Task: estimate the MACE-MPA-0 (machine-learned potential) result for ordered In0.875Ga0.125S (#6).
Answer: arithmetic mean of the Voigt and Reuss shear moduli 9.27 GPa, Young's modulus E in the Hill approximation 23.34 GPa and polycrystalline Poisson's ratio ν (Hill average) 0.258

Q: What does PET-MAD-S 1.6 (machine-learned potential) give for ZnGa2Po3Te (#8)?
A: The arithmetic mean of the Voigt and Reuss shear moduli is 18.52 GPa, the Young's modulus E in the Hill approximation is 46.75 GPa, the ω_max(Γ) of the simulation cell is 207.5 cm-1, the ΔE_mix vs. Fmm2 ZnGa2Po4 and Fmm2 ZnGa2Te4 is 8.817 meV/atom, the polycrystalline Poisson's ratio ν (Hill average) is 0.262 and the longitudinal sound speed in the polycrystalline material is 2.860 km s⁻¹.

Q: What does PET-MAD-S 1.6+D3(BJ) (machine-learned potential) give for SrPtTe (#63)?
A: The arithmetic mean of the Voigt and Reuss shear moduli is 29.90 GPa, the Young's modulus E in the Hill approximation is 78.24 GPa, the polycrystalline Poisson's ratio ν (Hill average) is 0.308, the longitudinal sound speed in the polycrystalline material is 3.522 km s⁻¹, the shear sound speed (polycrystalline) is 1.854 km s⁻¹ and the θD from the mean sound velocity is 208.0 K.

Task: estimate the MACE-MPA-0 (machine-learned potential) result for ZrIr6Al5 (Cmmm).
Answer: arithmetic mean of the Voigt and Reuss shear moduli 75.03 GPa, Young's modulus E in the Hill approximation 204.6 GPa, polycrystalline Poisson's ratio ν (Hill average) 0.363, longitudinal sound speed in the polycrystalline material 5.145 km s⁻¹, shear sound speed (polycrystalline) 2.385 km s⁻¹ and θD from the mean sound velocity 328.2 K

Task: estimate the MEAM (force field) result for FeNi5 (Cmmm).
Answer: arithmetic mean of the Voigt and Reuss shear moduli 88.86 GPa, Young's modulus E in the Hill approximation 229.5 GPa, polycrystalline Poisson's ratio ν (Hill average) 0.291, longitudinal sound speed in the polycrystalline material 5.895 km s⁻¹, shear sound speed (polycrystalline) 3.199 km s⁻¹ and θD from the mean sound velocity 475.9 K

Q: What does PET-OMAD-S (machine-learned potential) give for AuCuSn2 (#164)?
A: The arithmetic mean of the Voigt and Reuss shear moduli is 28.31 GPa, the Young's modulus E in the Hill approximation is 76.30 GPa, the elastic modulus C11 is 110.7 GPa, the elastic modulus C12 is 71.72 GPa, the elastic modulus C13 is 60.07 GPa and the elastic modulus C33 is 148.9 GPa.

Q: What does MACE-MPA-0 (machine-learned potential) give for Ta5Pt (#12)?
A: The arithmetic mean of the Voigt and Reuss shear moduli is 62.03 GPa, the Young's modulus E in the Hill approximation is 171.1 GPa, the polycrystalline Poisson's ratio ν (Hill average) is 0.380, the longitudinal sound speed in the polycrystalline material is 4.318 km s⁻¹, the shear sound speed (polycrystalline) is 1.902 km s⁻¹ and the θD from the mean sound velocity is 245.1 K.

Q: What does PET-OMat-S (machine-learned potential) give for Ni3AlTe4 (#121)?
A: The arithmetic mean of the Voigt and Reuss shear moduli is 10.48 GPa, the Young's modulus E in the Hill approximation is 29.78 GPa, the elastic modulus C11 is 71.70 GPa, the elastic modulus C12 is 60.46 GPa, the elastic modulus C13 is 57.23 GPa and the elastic modulus C33 is 72.76 GPa.

Task: estimate the SevenNet-l3i5 (machine-learned potential) result for Ir2InO6 (P-31m) (remark: doubtful: the cell is unstable against strain in DFT).
Answer: arithmetic mean of the Voigt and Reuss shear moduli 39.40 GPa, Young's modulus E in the Hill approximation 107.4 GPa, elastic modulus C11 219.3 GPa, elastic modulus C12 134.7 GPa, elastic modulus C13 102.4 GPa and elastic modulus C33 130.4 GPa

Q: What does Stillinger-Weber (force field) give for Cd3Zn3S2TeSe3 (#6)?
A: The arithmetic mean of the Voigt and Reuss shear moduli is 32.19 GPa, the Young's modulus E in the Hill approximation is 82.85 GPa, the ω_max(Γ) of the simulation cell is 421.5 cm-1, the ΔE_mix vs. Pm Cd3Zn3S2Se4 and Pm Cd3Zn3S2Te4 is -11.01 meV/atom, the polycrystalline Poisson's ratio ν (Hill average) is 0.287 and the longitudinal sound speed in the polycrystalline material is 4.506 km s⁻¹.

Task: estimate the SevenNet-l3i5 (machine-learned potential) result for YAlO3 (#26).
Answer: arithmetic mean of the Voigt and Reuss shear moduli 78.95 GPa, Young's modulus E in the Hill approximation 200.8 GPa, polycrystalline Poisson's ratio ν (Hill average) 0.272, longitudinal sound speed in the polycrystalline material 7.233 km s⁻¹, shear sound speed (polycrystalline) 4.048 km s⁻¹ and θD from the mean sound velocity 597.9 K
Experimentally, YAlO3 (perovskite structure, Pnma) has a longitudinal speed of sound of 8.12 km/s (polycrystal) and a transverse speed of sound of 4.57 km/s (polycrystal).

Task: estimate the r²SCAN result for KTlTe2 (#140).
Answer: arithmetic mean of the Voigt and Reuss shear moduli 10.33 GPa, Young's modulus E in the Hill approximation 26.02 GPa, elastic modulus C11 30.31 GPa, elastic modulus C12 12.32 GPa, elastic modulus C13 7.63 GPa and elastic modulus C33 47.96 GPa

Task: estimate the PET-OMat-S (machine-learned potential) result for Ta5Nb3Ru (#44).
Answer: arithmetic mean of the Voigt and Reuss shear moduli 48.36 GPa, Young's modulus E in the Hill approximation 134.1 GPa, ω_max(Γ) of the simulation cell 206.6 cm-1, ΔE_mix vs. I4/mmm Ta8Ru and I4/mmm Nb8Ru 1.351 meV/atom, polycrystalline Poisson's ratio ν (Hill average) 0.387 and longitudinal sound speed in the polycrystalline material 4.421 km s⁻¹

Q: What does PET-OMat-S (machine-learned potential) give for Ba2AuCu (Amm2)?
A: The arithmetic mean of the Voigt and Reuss shear moduli is 12.13 GPa, the Young's modulus E in the Hill approximation is 31.03 GPa, the polycrystalline Poisson's ratio ν (Hill average) is 0.279, the longitudinal sound speed in the polycrystalline material is 2.457 km s⁻¹, the shear sound speed (polycrystalline) is 1.359 km s⁻¹ and the θD from the mean sound velocity is 139.4 K.

Task: estimate the GGA-PBEsol result for FeTa2O6 (#12).
Answer: arithmetic mean of the Voigt and Reuss shear moduli 52.17 GPa, Young's modulus E in the Hill approximation 136.9 GPa, maximum local spin moment 3.371 Bohr magnetons, polycrystalline Poisson's ratio ν (Hill average) 0.312, longitudinal sound speed in the polycrystalline material 4.942 km s⁻¹ and shear sound speed (polycrystalline) 2.585 km s⁻¹
In the lab, FeTa2O6 (P42/mnm) shows an ordered moment of 4.08 μB (for Fe).

Q: What does EAM (force field) give for Ti5Pd6Al (Immm) (remark: doubtful: it relaxed to a cell whose proportions differ from the given one's by over 8%)?
A: The arithmetic mean of the Voigt and Reuss shear moduli is 31.89 GPa, the Young's modulus E in the Hill approximation is 87.52 GPa, the ω_max(Γ) of the simulation cell is 264.1 cm-1, the polycrystalline Poisson's ratio ν (Hill average) is 0.372, the longitudinal sound speed in the polycrystalline material is 4.541 km s⁻¹ and the shear sound speed (polycrystalline) is 2.050 km s⁻¹.

Q: What does HSE give for ZrGe3O8 (#3)?
A: The arithmetic mean of the Voigt and Reuss shear moduli is 90.56 GPa, the Young's modulus E in the Hill approximation is 241.1 GPa, the ΔE_mix vs. Pbcn GeO2 and Pbcn ZrO2 is 49.12 meV/atom, the polycrystalline Poisson's ratio ν (Hill average) is 0.331, the longitudinal sound speed in the polycrystalline material is 7.645 km s⁻¹ and the shear sound speed (polycrystalline) is 3.844 km s⁻¹.

Task: estimate the PET-OMat-S+D3(BJ) (machine-learned potential) result for Ga2Ge2TeS (#10).
Answer: arithmetic mean of the Voigt and Reuss shear moduli 25.16 GPa, Young's modulus E in the Hill approximation 62.07 GPa, ω_max(Γ) of the simulation cell 301.6 cm-1 and polycrystalline Poisson's ratio ν (Hill average) 0.233

Task: estimate the MACE-MPA-0 (machine-learned potential) result for Cs3RbAg2PAs (#6).
Answer: arithmetic mean of the Voigt and Reuss shear moduli 7.37 GPa, Young's modulus E in the Hill approximation 19.37 GPa, ω_max(Γ) of the simulation cell 283.3 cm-1, ΔE_mix vs. Amm2 Cs4Ag2PAs and Amm2 Rb4Ag2PAs 1.265 meV/atom, polycrystalline Poisson's ratio ν (Hill average) 0.314 and longitudinal sound speed in the polycrystalline material 2.409 km s⁻¹

Task: estimate the MACE-MPA-0 (machine-learned potential) result for Mn3Fe2Co (#35).
Answer: arithmetic mean of the Voigt and Reuss shear moduli 74.42 GPa, Young's modulus E in the Hill approximation 181.6 GPa, polycrystalline Poisson's ratio ν (Hill average) 0.220, longitudinal sound speed in the polycrystalline material 4.955 km s⁻¹, shear sound speed (polycrystalline) 2.968 km s⁻¹ and θD from the mean sound velocity 439.8 K

Task: estimate the SevenNet-0 (machine-learned potential) result for MgZrTiO5 (Cmc21).
Answer: arithmetic mean of the Voigt and Reuss shear moduli 55.52 GPa, Young's modulus E in the Hill approximation 147.0 GPa and polycrystalline Poisson's ratio ν (Hill average) 0.324

Q: What does rVV10 give for ordered IrI2.5Br0.5 (#8)?
A: The arithmetic mean of the Voigt and Reuss shear moduli is 12.41 GPa, the Young's modulus E in the Hill approximation is 31.85 GPa, the ω_max(Γ) of the simulation cell is 179.2 cm-1, the ΔE_mix vs. C2/m IrI3 and C2/m IrBr3 is 4.066 meV/atom and the polycrystalline Poisson's ratio ν (Hill average) is 0.283.

Task: estimate the GGA-PBEsol result for InSbSe2 (#166).
Answer: arithmetic mean of the Voigt and Reuss shear moduli 22.50 GPa, Young's modulus E in the Hill approximation 58.12 GPa, elastic modulus C11 81.12 GPa, elastic modulus C12 26.68 GPa, elastic modulus C13 38.55 GPa and elastic modulus C33 52.90 GPa

Task: estimate the PET-OMAD-S (machine-learned potential) result for Sr3Pd2Al9 (#71).
Answer: arithmetic mean of the Voigt and Reuss shear moduli 41.43 GPa, Young's modulus E in the Hill approximation 100.2 GPa and polycrystalline Poisson's ratio ν (Hill average) 0.210